Computed values

- antipolar orthorhombic (Pbca) HfO2 with Ce on 6.25% of the cation sites, clamped to the polar phase's (001) plane at 0% biaxial strain, in its own lowest orientation, one quasi-random Hf30Ce2O64 cell: r2SCAN+rVV10 CN_eff(Ce) 6.8, average bond length lav of Ce 2.259 Å, CN_eff(Hf) 6.9, average bond length lav of Hf 2.136 Å, CN_eff(O) 3.4, average bond length lav of O 2.139 Å